formula	space group	theory	mean net atomic charge of Sr from Bader analysis [e]	mean net atomic charge of Pt from Bader analysis [e]	mean net atomic charge of Sn from Bader analysis [e]
Sr2Pt2Sn	Immm	r2SCAN	1.36	-1.26	-0.22